At the HSE06+TS (on r2SCAN+rVV10's structures) level, BaBi2O4 in C2/m (scheme: MBD-FI, parts: layers) shows an interlayer binding energy at the HSE06+TS level of 28.8 meV/Å². According to HSE06+TS (on r2SCAN+rVV10's structures), β-tin(II) sulfide (scheme: MBD-FI, parts: layers) has an interlayer binding energy at the HSE06+TS level of 30.8 meV/Å². At the HSE06+TS (on r2SCAN+rVV10's structures, with its gain from restacking) level, monoclinic I4 Mn1 Sn1 in C2/m (scheme: MBD-FI, parts: layers) shows an interlayer binding energy at the HSE06+TS level of 12.1 meV/Å². At the HSE06+TS (on r2SCAN+D4's structures) level, trigonal As2 Bi4 Se3 in P-3m1 (scheme: MBD-FI, parts: layers) shows an interlayer binding energy at the HSE06+TS level of 16.7 meV/Å². At the HSE06+TS (on r2SCAN+rVV10's structures) level, 1T-CrTe2 in P-3m1 (scheme: MBD-FI, parts: layers) shows an interlayer binding energy at the HSE06+TS level of 29.3 meV/Å². At the HSE06+TS (on r2SCAN+rVV10's structures) level, 1T-vanadium(IV) selenide in P-3m1 (scheme: MBD-FI, parts: layers) shows an interlayer binding energy at the HSE06+TS level of 31.14 meV/Å². According to HSE06+TS (on r2SCAN+rVV10's structures), monoclinic stannous monofluorophosphate in P21/c (scheme: MBD-FI, parts: layers) has an interlayer binding energy at the HSE06+TS level of 17.7 meV/Å². According to HSE06+TS (on r2SCAN+rVV10's structures, with its gain from restacking), monoclinic Se2 Ta3 Te4 in C2/m (scheme: MBD-FI, parts: layers) has an interlayer binding energy at the HSE06+TS level of 33.58 meV/Å². According to HSE06+TS (on r2SCAN+rVV10's structures), rhombohedral antimony tritelluride in R-3m (scheme: MBD-FI, parts: layers) has an interlayer binding energy at the HSE06+TS level of 17.0 meV/Å². According to HSE06+TS, monoclinic ordered Zr0.5Ti0.5Se2 in P2/m (scheme: MBD-FI, parts: layers) has an interlayer binding energy at the HSE06+TS level of 31.4 meV/Å². At the HSE06+TS (on r2SCAN+D4's structures) level, orthorhombic Sb1 Se1 in Cmce (scheme: MBD-FI, parts: layers) shows an interlayer binding energy at the HSE06+TS level of 25.8 meV/Å². According to HSE06+TS (on r2SCAN+D4's structures), monoclinic zirconium tritelluride in P21/m (scheme: MBD-FI, parts: layers) has an interlayer binding energy at the HSE06+TS level of 29.9 meV/Å². At the HSE06+TS (on r2SCAN+U+rVV10's structures) level, monoclinic Br2 Ni5 O12 Te4 in C2/c (scheme: MBD-FI, parts: layers) shows an interlayer binding energy at the HSE06+TS level of 27.3 meV/Å². At the HSE06+TS (on r2SCAN+rVV10's structures) level, HfGe2F8 in C2/m (scheme: MBD-FI, parts: layers) shows an interlayer binding energy at the HSE06+TS level of 15.2 meV/Å². According to HSE06+TS (on r2SCAN+D4's structures, with its gain from restacking), trigonal Al1 Ge1 Se3 in P-31m (scheme: MBD-FI, parts: layers) has an interlayer binding energy at the HSE06+TS level of 21.1 meV/Å². At the HSE06+TS (on r2SCAN+rVV10's structures) level, 3R-niobium(IV) selenide (scheme: MBD-FI, parts: layers) shows an interlayer binding energy at the HSE06+TS level of 32.0 meV/Å².